Simulation summary

We ran PBEsol on CaZn$_{5}$As$_{4}$ (No. 164) and found that its volume is 19.1 Å³ per atom.
When ScPt$_{2}$Si$_{2}$ (No. 12) is calculated with PBEsol, the bulk modulus is 171 GPa.